Li₃CoC₄ [Immm, no. 71]
functional: optB86b-vdW
remark: doubtful: it includes the strain energy of another functional's geometry
ΔEf: 0.13 eV atom⁻¹

Al7PAs4Sb2 [R3m]
functional: DFT-r2SCAN
ΔEf: -0.50 eV atom⁻¹

BaMgCu2P2 [P-3m1]
functional: SevenNet-0 (machine-learned potential)
ΔEf: -0.62 eV atom⁻¹

ZrNi₂Si₂ [I4/mmm, no. 139]
functional: MS1
ΔEf: -0.75 eV atom⁻¹

Mg₂Pt₃Si [R3̄m, no. 166]
functional: MS-PBEl
ΔEf: -0.87 eV atom⁻¹

HgAsP [R3m]
functional: OFR2
ΔEf: 0.06 eV atom⁻¹

Be₂CdHgSe₄ [I4̄2m, no. 121]
functional: DFT-PBEsol
ΔEf: -0.53 eV atom⁻¹

PdTa₂Te₅Se [Cm, no. 8]
functional: OFR2
remark: doubtful: it includes the strain energy of another functional's geometry
ΔEf: -0.43 eV atom⁻¹

Ca₅PdCu₄ [P4/mmm, no. 123]
functional: DFT (LDA)
ΔEf: -0.16 eV atom⁻¹

Co7Sn [Fm-3m]
functional: RPA@PBEsol
remark: doubtful: it includes the strain energy of another functional's geometry
ΔEf: 0.10 eV atom⁻¹

Cd₃Hg₄SSe₆ [Cm, no. 8]
functional: PET-MAD-S 1.6 (machine-learned potential)
ΔEf: -0.47 eV atom⁻¹

SrTiP2O8 [C2/c]
functional: DFT-PBEsol
ΔEf: -2.75 eV atom⁻¹

Ga₅N₃PAs [R3m, no. 160]
functional: DFT-r2SCAN
ΔEf: -0.29 eV atom⁻¹

CdMg₄S₂Se₃ [Imm2, no. 44]
functional: r²SCAN+rVV10
ΔEf: -1.38 eV atom⁻¹

In₃Al₂Ga₂P₂As₅ [Cm, no. 8]
functional: r²SCAN+D3(BJ)-ATM
ΔEf: -0.46 eV atom⁻¹

MgAl₂P₂ [P6₃/mmc, no. 194]
functional: PET-OMAD-S (machine-learned potential)
ΔEf: -0.44 eV atom⁻¹

TiSn2Te6 [R-3], R-3 order with 33% unlike pairs
functional: PET-OMat-S (machine-learned potential)
remark: doubtful: it includes the strain energy of another functional's geometry
ΔEf: -0.28 eV atom⁻¹

Li2MgGeS4 [I-4]
functional: BLYP
ΔEf: -1.15 eV atom⁻¹

Sn₃WSe₈ [R3̄m, no. 166]
functional: rMS-RPBEl
remark: doubtful: it includes the strain energy of another functional's geometry
ΔEf: -0.20 eV atom⁻¹

Rb₂CdGeSe₄ [C2, no. 5]
functional: SevenNet-0+D3(BJ) (machine-learned potential)
remark: doubtful: it relaxed to a cell whose proportions differ from the given one's by over 8%
ΔEf: -0.78 eV atom⁻¹

LaAu₂ZnGe [P4/nmm, no. 129]
functional: DFT-r2SCAN
ΔEf: -0.66 eV atom⁻¹

La₂S₂Te [I4/mmm, no. 139]
functional: PET-OMAD-S (machine-learned potential)
ΔEf: -1.66 eV atom⁻¹

Sc2PdCu [P4/mmm]
functional: DFT-HSE06
remark: doubtful: it includes the strain energy of another functional's geometry
ΔEf: -0.66 eV atom⁻¹

TaW2Mo5 [P42/mmc]
functional: DFT-PBEsol
ΔEf: -0.08 eV atom⁻¹

As₂SbTe₃ [P3̄m1, no. 164]
functional: rev-vdW-DF2
ΔEf: -0.01 eV atom⁻¹

ZnIn₂PbAs₄ [I4̄2m, no. 121]
functional: PET-OMat-S (machine-learned potential)
ΔEf: -0.13 eV atom⁻¹

Ca2MgAg4Al3 [P-4m2]
functional: DFT-PBEsol
ΔEf: -0.25 eV atom⁻¹

Mn2Fe5Co [P3m1]
functional: SevenNet-l3i5 (machine-learned potential)
ΔEf: -0.01 eV atom⁻¹

Ba4Hg2AsP3 [P1], P1 order with 44% unlike pairs
functional: MACE-MPA-0 (machine-learned potential)
ΔEf: -0.81 eV atom⁻¹

NiIr2Cu5 [Pmmm]
functional: DFT-r2SCAN
ΔEf: 0.10 eV atom⁻¹

NbZrSTe₃ [P3m1, no. 156]
functional: PET-OMat-S (machine-learned potential)
remark: doubtful: it includes the strain energy of another functional's geometry
ΔEf: -0.74 eV atom⁻¹

SrCuS₂ [P4/mmm, no. 123]
functional: DFT (LDA)
remark: doubtful: it includes the strain energy of another functional's geometry
ΔEf: -1.17 eV atom⁻¹